[DFT (r2SCAN)] amorphous indium-gallium oxide (1:2 In:Ga), O atom (bonded to 1 In and 2 Ga; 2.85 Å from the defect) at an O vacancy (charge 0; the missing O was bonded to 2 In and 1 Ga; nearest metals In at 1.6 Å, Ga at 1.8 Å, In at 2.7 Å, Ga at 3.0 Å and Ga at 3.3 Å) (remark: such values missed their lab check; a learned potential made the glass): C_Q (e²qQ/h) of ¹⁷O = 5.80 MHz, quadrupolar asymmetry parameter η_Q = 0.21
[HSE06 on r2SCAN geometries] amorphous In-Zn oxide (In:Zn = 5:1), O atom (bonded to 4 In; 2.95 Å from the defect) at an O vacancy holding two H (charge 0; as two H on metals; the missing O was bonded to 3 In; nearest metals In at 1.8 Å, In at 2.2 Å, In at 2.3 Å, In at 3.1 Å and In at 3.3 Å) (remark: such values missed their lab check; a learned potential made the glass; includes a lasting rearrangement of the glass): C_Q (e²qQ/h) of ¹⁷O = 1.95 MHz
[HSE06 on r2SCAN geometries] amorphous indium-gallium oxide (1:1 In:Ga), O atom (bonded to 3 In; 3.12 Å from the defect) at an O vacancy holding one H (charge +1; as H on metal; the missing O was bonded to 2 In and 1 Ga; nearest metals Ga at 1.7 Å, In at 2.2 Å, In at 2.3 Å, In at 3.6 Å and In at 3.7 Å) (remark: such values missed their lab check; a learned potential made the glass): C_Q (e²qQ/h) of ¹⁷O = 6.09 MHz
[DFT (r2SCAN)] amorphous In-Ga-Zn oxide (In:Ga:Zn = 2:1:1), O atom (bonded to 3 In and 1 Zn; 3.39 Å from the defect) at an O vacancy holding two H (charge 0; as two H on metals; the missing O was bonded to 1 In, 2 Ga and 1 Zn; nearest metals Ga at 1.7 Å, Zn at 1.8 Å, In at 2.2 Å, Ga at 3.1 Å and In at 3.7 Å) (remark: such values missed their lab check; a learned potential made the glass): C_Q (e²qQ/h) of ¹⁷O = 2.54 MHz, quadrupolar asymmetry parameter η_Q = 0.25
[LAK on r2SCAN geometries] a-In–Ga–Zn–O with cation ratio In:Ga:Zn = 3:2:1, O atom (bonded to 2 In and 1 Ga; 3.86 Å from the defect) at interstitial H (charge -1; as H on metal; nearest metals Zn at 1.7 Å, In at 2.0 Å, Ga at 3.0 Å, In at 3.3 Å and Zn at 3.4 Å) (remark: such values missed their lab check; a learned potential made the glass; usually not the lowest form at this charge; includes a lasting rearrangement of the glass): C_Q (e²qQ/h) of ¹⁷O = 4.47 MHz
[HSE06 on r2SCAN geometries] amorphous gallium-zinc oxide (1:2 Ga:Zn), O atom (bonded to 4 Zn; 3.13 Å from the defect) at interstitial H (charge -1; as a hydroxyl; nearest metals Zn at 2.4 Å, Zn at 2.6 Å, Zn at 2.6 Å, Zn at 2.6 Å and Zn at 2.7 Å) (remark: such values missed their lab check; a learned potential made the glass; metals trap two of the electrons, and in HSE06 such forms are almost never as stable as charge +1; includes a lasting rearrangement of the glass): C_Q (e²qQ/h) of ¹⁷O = 1.63 MHz
[HSE06 on r2SCAN geometries] amorphous gallium-zinc oxide (2:1 Ga:Zn), O atom (bonded to 2 Ga and 1 Zn; 2.83 Å from the defect) at interstitial H (charge -1; as H on metal; nearest metals Ga at 1.6 Å, Ga at 2.7 Å, Zn at 2.8 Å, Zn at 3.0 Å and Ga at 3.0 Å) (remark: such values missed their lab check; a learned potential made the glass; usually not the lowest form at this charge; includes a lasting rearrangement of the glass): C_Q (e²qQ/h) of ¹⁷O = 3.77 MHz
[HSE06 on r2SCAN geometries] a-In–Ga–Zn–O with cation ratio In:Ga:Zn = 5:1:3, O atom (bonded to 2 In and 2 Zn; 3.34 Å from the defect) at an O vacancy with one H 3.0 Å away (charge -1; as H on metal; the missing O was bonded to 1 Ga and 2 Zn; the metals nearest to the vacant site are Ga at 1.6 Å, Zn at 1.7 Å, Zn at 2.0 Å, Zn at 3.0 Å and Zn at 3.2 Å) (remark: such values missed their lab check; a learned potential made the glass; it may ionize in a larger cell; metals trap two of the electrons, and in HSE06 such forms are almost never as stable as charge +1; the sign means little, as η is near 1): C_Q (e²qQ/h) of ¹⁷O = 1.69 MHz
[DFT (r2SCAN)] amorphous In-Ga-Zn oxide (In:Ga:Zn = 5:1:6), O atom (bonded to 2 In and 1 Zn at 1.94 to 2.11 Å), defect-free, quenched sample 6 (remark: such values missed their lab check; a learned potential made the glass): C_Q (e²qQ/h) of ¹⁷O = 4.17 MHz, quadrupolar asymmetry parameter η_Q = 0.70
[HSE06 on r2SCAN geometries] amorphous indium-gallium oxide (1:5 In:Ga), O atom (bonded to 4 Ga at 1.94 to 2.15 Å), defect-free, quenched sample 7 (remark: such values missed their lab check; a learned potential made the glass): C_Q (e²qQ/h) of ¹⁷O = -2.61 MHz
[DFT (r2SCAN)] a-In–Ga–Zn–O with cation ratio In:Ga:Zn = 1:4:1, O atom (bonded to 1 In, 2 Ga and 1 Zn; 2.43 Å from the defect) at interstitial H (charge -1; as H on metal; nearest metals Ga at 1.7 Å, Ga at 1.8 Å, Ga at 2.6 Å, Zn at 2.7 Å and In at 3.1 Å) (remark: such values missed their lab check; a learned potential made the glass; usually not the lowest form at this charge): C_Q (e²qQ/h) of ¹⁷O = -3.25 MHz, quadrupolar asymmetry parameter η_Q = 0.75
[HSE06 on r2SCAN geometries] non-crystalline InGaZnO₄, O atom (neighbours Zn at 1.98 Å (which has 5 O), Zn at 1.99 Å (5 O), In at 2.09 Å (6 O), In at 2.40 Å (5 O); 2.6 Å from the defect) at an O vacancy holding one H (charge -1; as H on metal; the missing O was bonded to 1 In and 2 Ga; nearest metals Ga at 1.7 Å, Ga at 1.8 Å, In at 2.4 Å, Zn at 2.8 Å and Zn at 3.2 Å) (remark: such values missed their lab check; a learned potential made the glass; metals trap two of the electrons, and in HSE06 such forms are almost never as stable as charge +1): C_Q (e²qQ/h) of ¹⁷O = 2.36 MHz, quadrupolar asymmetry parameter η_Q = 0.86